crystal & symmetry & theory & remark & energy to give off solid As by the RPA [eV per As atom] \\
\hline
MgAs2 & I4122 & the RPA on a reaction (on r²SCAN's orbitals, with some energies from r²SCAN) & with the correction of another form of a product & -0.04 \\